Computed values

* TaSi$_2$ [P6$_2$22], free-standing (0001) nanofilm (thickness 0.66 nm), 3 atomic layers thick, [11-20] transport at 300 K, states projected onto atom-centered spheres: r2SCAN G$_{layer}$/G$_{total}$ (ballistic, layer 1 from the top, Ta/Si) 37.8 %, G$_{layer}$/G$_{total}$ (ballistic, layer 2 from the top, Ta/Si) 19.3 %, G$_{layer}$/G$_{total}$ (ballistic, layer 3 from the top, Ta/Si) 42.9 %
* CH$_2$CCH$_2$O* → CH$_2$CCH$_2$* + O* on Co(0001): r2SCAN+rVV10//rev-vdW-DF2 (remark: not checked against measurements; the program warned about an electronic state) surface reaction energy ΔE, each adsorbate in its own cell -0.32 eV